Calculated properties

r2SCAN + T-matrix and Boltzmann transport gives substitutional zirconium on the gallium site (ZrGa) in zinc blende gallium arsenide (q = +1, n<sub>def</sub> = 1 × 10²⁰ cm⁻³, no scattering by free carriers) (remark: this method missed its lab check on dopants that give free carriers; the defect's scattering is probably a little low) an average phonon-defect scattering rate at 0.5 THz due to force-constant changes only of 0.087 ns⁻¹, an average phonon-defect scattering rate at 1 THz due to force-constant changes only of 1.9 ns⁻¹, an average phonon-defect scattering rate at 1.5 THz due to force-constant changes only of 17 ns⁻¹, an average phonon-defect scattering rate at 2 THz due to force-constant changes only of 90 ns⁻¹, an average phonon-defect scattering rate at 3 THz due to force-constant changes only of 40 ns⁻¹ and an average phonon-defect scattering rate at 4 THz due to force-constant changes only of 5.2 ns⁻¹.

HSE06 (partly with r2SCAN force constants) + T-matrix and Boltzmann transport predicts that Pt on Ge's site in diamond-cubic Ge [Fd-3m] (neutral, 1e20 defects/cm³) (remark: the same calculation in r2SCAN missed its lab check; rough, as its electronic state depends on the k-points; rough, as an atom is too loosely held to be harmonic; the force constants are rough) has an average phonon-defect scattering rate at 0.5 THz due to force-constant changes only of 94 ns⁻¹, an average phonon-defect scattering rate at 1 THz due to force-constant changes only of 28 ns⁻¹, an average phonon-defect scattering rate at 1.5 THz due to force-constant changes only of 23 ns⁻¹, an average phonon-defect scattering rate at 2 THz due to force-constant changes only of 43 ns⁻¹, an average phonon-defect scattering rate at 3 THz due to force-constant changes only of 73 ns⁻¹ and an average phonon-defect scattering rate at 4 THz due to force-constant changes only of 19 ns⁻¹.

r2SCAN + T-matrix and Boltzmann transport gives substitutional hydrogen on the oxygen site (HO) in wurtzite beryllium oxide [P6<sub>3</sub>mc] (q = +1, n<sub>def</sub> = 1 × 10²⁰ cm⁻³, no scattering by free carriers) (remark: this method missed its lab check on dopants that give free carriers; the defect's scattering is probably a little low) an average phonon-defect scattering rate at 3 THz due to force-constant changes only of 0.69 ns⁻¹, an average phonon-defect scattering rate at 4 THz due to force-constant changes only of 3.8 ns⁻¹, an average phonon-defect scattering rate at 6 THz due to force-constant changes only of 42 ns⁻¹, an average phonon-defect scattering rate at 8 THz due to force-constant changes only of 50 ns⁻¹, an average phonon-defect scattering rate at 12 THz due to force-constant changes only of 81 ns⁻¹ and an average phonon-defect scattering rate at 16 THz due to force-constant changes only of 78 ns⁻¹.

r2SCAN + T-matrix and Boltzmann transport predicts that substitutional aluminum on the silicon site (AlSi) in 3C-silicon carbide [F-43m] (q = -1, n<sub>def</sub> = 1 × 10²⁰ cm⁻³, no scattering by free carriers) (remark: this method missed its lab check on dopants that give free carriers; the defect's scattering is probably a little low) has an average phonon-defect scattering rate at 2 THz due to force-constant changes only of 0.011 ns⁻¹, an average phonon-defect scattering rate at 3 THz due to force-constant changes only of 0.053 ns⁻¹, an average phonon-defect scattering rate at 4 THz due to force-constant changes only of 0.19 ns⁻¹, an average phonon-defect scattering rate at 6 THz due to force-constant changes only of 1.8 ns⁻¹, an average phonon-defect scattering rate at 8 THz due to force-constant changes only of 16 ns⁻¹ and an average phonon-defect scattering rate at 12 THz due to force-constant changes only of 22 ns⁻¹.

HSE06 (partly with r2SCAN force constants) + T-matrix and Boltzmann transport predicts that Br on Ge's site in zinc-blende GeSi [F-43m] (ordered model, charge +1, no free-carrier scattering, 1e20 defects/cm³) (remark: the same calculation in r2SCAN missed its lab check on dopants that give free carriers; rough, as its electronic state depends on the k-points; the real, disordered material conducts heat much less well; rough, as an atom is too loosely held to be harmonic) has an average phonon-defect scattering rate at 0.5 THz due to force-constant changes only of 0.074 ns⁻¹, an average phonon-defect scattering rate at 1 THz due to force-constant changes only of 1.4 ns⁻¹, an average phonon-defect scattering rate at 1.5 THz due to force-constant changes only of 16 ns⁻¹, an average phonon-defect scattering rate at 2 THz due to force-constant changes only of 120 ns⁻¹, an average phonon-defect scattering rate at 3 THz due to force-constant changes only of 97 ns⁻¹ and an average phonon-defect scattering rate at 4 THz due to force-constant changes only of 100 ns⁻¹.

HSE06 (partly with r2SCAN force constants) + T-matrix and Boltzmann transport predicts that Nb on Al's site in alpha-Al2O3 [R-3c] (charge +2, no free-carrier scattering, 1e20 defects/cm³) (remark: the same calculation in r2SCAN missed its lab check on dopants that give free carriers; the defect's scattering is probably a little low) has an average phonon-defect scattering rate at 2 THz due to force-constant changes only of 0.53 ns⁻¹, an average phonon-defect scattering rate at 3 THz due to force-constant changes only of 3.0 ns⁻¹, an average phonon-defect scattering rate at 4 THz due to force-constant changes only of 12 ns⁻¹, an average phonon-defect scattering rate at 6 THz due to force-constant changes only of 150 ns⁻¹, an average phonon-defect scattering rate at 8 THz due to force-constant changes only of 150 ns⁻¹ and an average phonon-defect scattering rate at 12 THz due to force-constant changes only of 170 ns⁻¹.

PBEsol (partly with r2SCAN force constants) + T-matrix and Boltzmann transport predicts that substitutional iridium on the aluminum site (IrAl) in wurtzite aluminum nitride [P6<sub>3</sub>mc] (q = +2, n<sub>def</sub> = 1 × 10²⁰ cm⁻³, no scattering by free carriers) (remark: the same calculation in r2SCAN missed its lab check on dopants that give free carriers; the defect's scattering is probably a little low; from a small supercell, whose images affect the defect strongly) has an average phonon-defect scattering rate at 2 THz due to force-constant changes only of 0.83 ns⁻¹, an average phonon-defect scattering rate at 3 THz due to force-constant changes only of 6.6 ns⁻¹, an average phonon-defect scattering rate at 4 THz due to force-constant changes only of 55 ns⁻¹, an average phonon-defect scattering rate at 6 THz due to force-constant changes only of 84 ns⁻¹, an average phonon-defect scattering rate at 8 THz due to force-constant changes only of 95 ns⁻¹ and an average phonon-defect scattering rate at 12 THz due to force-constant changes only of 110 ns⁻¹.

PBEsol (partly with r2SCAN force constants) + T-matrix and Boltzmann transport predicts that substitutional lanthanum on the gallium site (LaGa) in zinc blende gallium phosphide [F-43m] (charge state 0, 1×10²⁰ defects per cm³) (remark: the same calculation in r2SCAN missed its lab check; from a small supercell, whose images affect the defect strongly; rough, as an atom is too loosely held to be harmonic) has an average phonon-defect scattering rate at 0.5 THz due to force-constant changes only of 0.44 ns⁻¹, an average phonon-defect scattering rate at 1 THz due to force-constant changes only of 160 ns⁻¹, an average phonon-defect scattering rate at 1.5 THz due to force-constant changes only of 27 ns⁻¹, an average phonon-defect scattering rate at 2 THz due to force-constant changes only of 53 ns⁻¹ and an average phonon-defect scattering rate at 3 THz due to force-constant changes only of 71 ns⁻¹.

PBEsol (partly with r2SCAN force constants) + T-matrix and Boltzmann transport predicts that substitutional arsenic on the boron site (AsB) in cubic boron nitride (q = +1, 1 unpaired spin, defect density 1e20 cm⁻³, without phonon-carrier scattering) (remark: the same calculation in r2SCAN missed its lab check on dopants that give free carriers; the defect's scattering is probably a little low; leaves out scattering by the defect's spin or reorientation; from a small supercell, whose images affect the defect strongly) has an average phonon-defect scattering rate at 3 THz due to force-constant changes only of 0.19 ns⁻¹, an average phonon-defect scattering rate at 4 THz due to force-constant changes only of 0.65 ns⁻¹, an average phonon-defect scattering rate at 6 THz due to force-constant changes only of 4.1 ns⁻¹, an average phonon-defect scattering rate at 8 THz due to force-constant changes only of 18 ns⁻¹, an average phonon-defect scattering rate at 12 THz due to force-constant changes only of 130 ns⁻¹ and an average phonon-defect scattering rate at 16 THz due to force-constant changes only of 110 ns⁻¹.

HSE06 (partly with r2SCAN force constants) + T-matrix and Boltzmann transport gives Hf on Al's site in zinc-blende AlAs [F-43m] (charge +1, no free-carrier scattering, 1e20 defects/cm³) (remark: the same calculation in r2SCAN missed its lab check on dopants that give free carriers; the defect's scattering is probably a little low) an average phonon-defect scattering rate at 0.5 THz due to force-constant changes only of 0.032 ns⁻¹, an average phonon-defect scattering rate at 1 THz due to force-constant changes only of 0.58 ns⁻¹, an average phonon-defect scattering rate at 1.5 THz due to force-constant changes only of 3.8 ns⁻¹, an average phonon-defect scattering rate at 2 THz due to force-constant changes only of 18 ns⁻¹, an average phonon-defect scattering rate at 3 THz due to force-constant changes only of 59 ns⁻¹ and an average phonon-defect scattering rate at 4 THz due to force-constant changes only of 38 ns⁻¹.

HSE06 (partly with r2SCAN force constants) + T-matrix and Boltzmann transport predicts that substitutional tin on the silicon site (SnSi) in β-silicon nitride [P6<sub>3</sub>/m] (charge state 0, 1×10²⁰ defects per cm³) (remark: the same calculation in r2SCAN missed its lab check; this method makes the pure crystal's conductivity far too high) has an average phonon-defect scattering rate at 2 THz due to force-constant changes only of 0.38 ns⁻¹, an average phonon-defect scattering rate at 3 THz due to force-constant changes only of 5.4 ns⁻¹, an average phonon-defect scattering rate at 4 THz due to force-constant changes only of 9.2 ns⁻¹, an average phonon-defect scattering rate at 6 THz due to force-constant changes only of 77 ns⁻¹, an average phonon-defect scattering rate at 8 THz due to force-constant changes only of 130 ns⁻¹ and an average phonon-defect scattering rate at 12 THz due to force-constant changes only of 96 ns⁻¹.

PBEsol (partly with r2SCAN force constants) + T-matrix and Boltzmann transport predicts that C on In's site in zinc-blende InAs [F-43m] (charge +1, no free-carrier scattering, 1e20 defects/cm³) (remark: the same calculation in r2SCAN missed its lab check on dopants that give free carriers; the defect's scattering is probably a little low; from a small supercell, whose images affect the defect strongly; the host's gap nearly or wholly closes in this functional) has an average phonon-defect scattering rate at 0.5 THz due to force-constant changes only of 0.053 ns⁻¹, an average phonon-defect scattering rate at 1 THz due to force-constant changes only of 4.7 ns⁻¹, an average phonon-defect scattering rate at 1.5 THz due to force-constant changes only of 67 ns⁻¹ and an average phonon-defect scattering rate at 2 THz due to force-constant changes only of 84 ns⁻¹.

PBEsol (partly with r2SCAN force constants) + T-matrix and Boltzmann transport predicts that an interstitial nitrogen atom (N<sub>i</sub>) in diamond (carbon) (q = +1, n<sub>def</sub> = 1 × 10²⁰ cm⁻³, no scattering by free carriers) (remark: the same calculation in r2SCAN missed its lab check on dopants that give free carriers; from a small supercell, whose images affect the defect strongly; the force constants are rough) has an average phonon-defect scattering rate at 4 THz due to force-constant changes only of 1.0 ns⁻¹, an average phonon-defect scattering rate at 6 THz due to force-constant changes only of 6.8 ns⁻¹, an average phonon-defect scattering rate at 8 THz due to force-constant changes only of 33 ns⁻¹, an average phonon-defect scattering rate at 12 THz due to force-constant changes only of 130 ns⁻¹, an average phonon-defect scattering rate at 16 THz due to force-constant changes only of 130 ns⁻¹ and an average phonon-defect scattering rate at 24 THz due to force-constant changes only of 92 ns⁻¹.

PBEsol (partly with r2SCAN force constants) + T-matrix and Boltzmann transport predicts that substitutional niobium on the magnesium site (NbMg) in cubic magnesium oxide (MgO) [Fm-3m] (q = +3, n<sub>def</sub> = 1 × 10²⁰ cm⁻³, no scattering by free carriers) (remark: the same calculation in r2SCAN missed its lab check on dopants that give free carriers; the defect's scattering is probably a little low) has an average phonon-defect scattering rate at 2 THz due to force-constant changes only of 0.67 ns⁻¹, an average phonon-defect scattering rate at 3 THz due to force-constant changes only of 2.9 ns⁻¹, an average phonon-defect scattering rate at 4 THz due to force-constant changes only of 7.3 ns⁻¹, an average phonon-defect scattering rate at 6 THz due to force-constant changes only of 81 ns⁻¹, an average phonon-defect scattering rate at 8 THz due to force-constant changes only of 160 ns⁻¹ and an average phonon-defect scattering rate at 12 THz due to force-constant changes only of 240 ns⁻¹.

HSE06 (partly with r2SCAN force constants) + T-matrix and Boltzmann transport predicts that Cd on Zn's site in wurtzite ZnO [P63mc] (neutral, 1e20 defects/cm³) (remark: the same calculation in r2SCAN missed its lab check) has an average phonon-defect scattering rate at 1.5 THz due to force-constant changes only of 0.86 ns⁻¹, an average phonon-defect scattering rate at 2 THz due to force-constant changes only of 3.7 ns⁻¹, an average phonon-defect scattering rate at 3 THz due to force-constant changes only of 33 ns⁻¹ and an average phonon-defect scattering rate at 4 THz due to force-constant changes only of 16 ns⁻¹.

PBEsol (partly with r2SCAN force constants) + T-matrix and Boltzmann transport gives substitutional arsenic on the phosphorus site (AsP) in zinc blende indium phosphide [F-43m] (charge state 0, 1×10²⁰ defects per cm³) (remark: the same calculation in r2SCAN missed its lab check) an average phonon-defect scattering rate at 0.5 THz due to force-constant changes only of 0.00091 ns⁻¹, an average phonon-defect scattering rate at 1 THz due to force-constant changes only of 0.029 ns⁻¹, an average phonon-defect scattering rate at 1.5 THz due to force-constant changes only of 1.0 ns⁻¹, an average phonon-defect scattering rate at 2 THz due to force-constant changes only of 7.1 ns⁻¹ and an average phonon-defect scattering rate at 3 THz due to force-constant changes only of 0.20 ns⁻¹.

HSE06 (partly with r2SCAN force constants) + T-matrix and Boltzmann transport predicts that substitutional calcium on the indium site (CaIn) in rhombohedral indium gallium zinc oxide (ZnInGaO<sub>4</sub>) [R3m] (ordered approximant, net defect charge -1 e, 1×10²⁶ defects/m³, e-ph scattering omitted) (remark: the same calculation in r2SCAN missed its lab check on dopants that give free carriers; the defect's scattering is probably a little low; the real, disordered material conducts heat much less well) has an average phonon-defect scattering rate at 0.5 THz due to force-constant changes only of 0.0040 ns⁻¹, an average phonon-defect scattering rate at 1 THz due to force-constant changes only of 0.057 ns⁻¹, an average phonon-defect scattering rate at 1.5 THz due to force-constant changes only of 0.27 ns⁻¹, an average phonon-defect scattering rate at 2 THz due to force-constant changes only of 13 ns⁻¹, an average phonon-defect scattering rate at 3 THz due to force-constant changes only of 25 ns⁻¹ and an average phonon-defect scattering rate at 4 THz due to force-constant changes only of 15 ns⁻¹.

r2SCAN + T-matrix and Boltzmann transport gives an interstitial oxygen atom (O<sub>i</sub>) in B3 aluminum phosphide (q = -2, n<sub>def</sub> = 1 × 10²⁰ cm⁻³, no scattering by free carriers) (remark: this method missed its lab check on dopants that give free carriers; the defect's scattering is probably a little low) an average phonon-defect scattering rate at 1 THz due to force-constant changes only of 0.20 ns⁻¹, an average phonon-defect scattering rate at 1.5 THz due to force-constant changes only of 1.1 ns⁻¹, an average phonon-defect scattering rate at 2 THz due to force-constant changes only of 3.9 ns⁻¹, an average phonon-defect scattering rate at 3 THz due to force-constant changes only of 27 ns⁻¹, an average phonon-defect scattering rate at 4 THz due to force-constant changes only of 120 ns⁻¹ and an average phonon-defect scattering rate at 6 THz due to force-constant changes only of 110 ns⁻¹.

r2SCAN + T-matrix and Boltzmann transport gives substitutional tin on the gallium site (SnGa) in zinc blende gallium antimonide [F-43m] (q = +1, n<sub>def</sub> = 1 × 10²⁰ cm⁻³, no scattering by free carriers) (remark: this method missed its lab check on dopants that give free carriers; the defect's scattering is probably a little low) an average phonon-defect scattering rate at 0.5 THz due to force-constant changes only of 0.0046 ns⁻¹, an average phonon-defect scattering rate at 1 THz due to force-constant changes only of 0.11 ns⁻¹, an average phonon-defect scattering rate at 1.5 THz due to force-constant changes only of 3.0 ns⁻¹, an average phonon-defect scattering rate at 2 THz due to force-constant changes only of 7.5 ns⁻¹ and an average phonon-defect scattering rate at 3 THz due to force-constant changes only of 0.27 ns⁻¹.

r2SCAN + T-matrix and Boltzmann transport predicts that zinc at a substitutional site (ZnSi) in diamond cubic silicon [Fd-3m] (q = -2, n<sub>def</sub> = 1 × 10²⁰ cm⁻³, no scattering by free carriers) (remark: this method missed its lab check on dopants that give free carriers) has an average phonon-defect scattering rate at 1 THz due to force-constant changes only of 0.039 ns⁻¹, an average phonon-defect scattering rate at 1.5 THz due to force-constant changes only of 0.20 ns⁻¹, an average phonon-defect scattering rate at 2 THz due to force-constant changes only of 0.70 ns⁻¹, an average phonon-defect scattering rate at 3 THz due to force-constant changes only of 8.3 ns⁻¹, an average phonon-defect scattering rate at 4 THz due to force-constant changes only of 87 ns⁻¹ and an average phonon-defect scattering rate at 6 THz due to force-constant changes only of 59 ns⁻¹.

r2SCAN + T-matrix and Boltzmann transport gives substitutional potassium on the indium site (KIn) in bixbyite indium oxide (In site with S<sub>6</sub> symmetry, charge state -2, free-carrier scattering neglected, defect concentration 1 × 10²⁰ cm⁻³) (remark: this method missed its lab check on dopants that give free carriers; the defect's scattering is probably a little low; rough, as an atom is too loosely held to be harmonic) an average phonon-defect scattering rate at 0.5 THz due to force-constant changes only of 0.035 ns⁻¹, an average phonon-defect scattering rate at 1 THz due to force-constant changes only of 0.79 ns⁻¹, an average phonon-defect scattering rate at 1.5 THz due to force-constant changes only of 49 ns⁻¹, an average phonon-defect scattering rate at 2 THz due to force-constant changes only of 18 ns⁻¹, an average phonon-defect scattering rate at 3 THz due to force-constant changes only of 59 ns⁻¹ and an average phonon-defect scattering rate at 4 THz due to force-constant changes only of 71 ns⁻¹.

r2SCAN + T-matrix and Boltzmann transport gives substitutional yttrium on the boron site (YB) in cubic boron arsenide [F-43m] (charge state 0, off-center Y resembling a vacancy-interstitial pair, defect density 1e20 cm⁻³) (remark: this method missed its lab check) an average phonon-defect scattering rate at 1.5 THz due to force-constant changes only of 1.1 ns⁻¹, an average phonon-defect scattering rate at 2 THz due to force-constant changes only of 4.0 ns⁻¹, an average phonon-defect scattering rate at 3 THz due to force-constant changes only of 150 ns⁻¹, an average phonon-defect scattering rate at 4 THz due to force-constant changes only of 130 ns⁻¹, an average phonon-defect scattering rate at 6 THz due to force-constant changes only of 90 ns⁻¹ and an average phonon-defect scattering rate at 8 THz due to force-constant changes only of 91 ns⁻¹.

HSE06 (partly with r2SCAN force constants) + T-matrix and Boltzmann transport gives substitutional boron on the tin site (BSn) in rutile tin dioxide [P4<sub>2</sub>/mnm] (q = -1, B relaxed off-site to a vacancy–interstitial-like geometry, no electron–phonon scattering, defect density 1e20 cm⁻³) (remark: the same calculation in r2SCAN missed its lab check on dopants that give free carriers; the defect's scattering is probably a little low) an average phonon-defect scattering rate at 1.5 THz due to force-constant changes only of 4.4 ns⁻¹, an average phonon-defect scattering rate at 2 THz due to force-constant changes only of 18 ns⁻¹, an average phonon-defect scattering rate at 3 THz due to force-constant changes only of 130 ns⁻¹, an average phonon-defect scattering rate at 4 THz due to force-constant changes only of 120 ns⁻¹, an average phonon-defect scattering rate at 6 THz due to force-constant changes only of 180 ns⁻¹ and an average phonon-defect scattering rate at 8 THz due to force-constant changes only of 120 ns⁻¹.

HSE06 (partly with r2SCAN force constants) + T-matrix and Boltzmann transport gives La on Ga's site in wurtzite GaN [P63mc] (neutral, 1e20 defects/cm³) (remark: the same calculation in r2SCAN missed its lab check; from a small supercell, whose images affect the defect strongly) an average phonon-defect scattering rate at 1 THz due to force-constant changes only of 0.27 ns⁻¹, an average phonon-defect scattering rate at 1.5 THz due to force-constant changes only of 1.6 ns⁻¹, an average phonon-defect scattering rate at 2 THz due to force-constant changes only of 6.9 ns⁻¹, an average phonon-defect scattering rate at 3 THz due to force-constant changes only of 130 ns⁻¹, an average phonon-defect scattering rate at 4 THz due to force-constant changes only of 93 ns⁻¹ and an average phonon-defect scattering rate at 6 THz due to force-constant changes only of 39 ns⁻¹.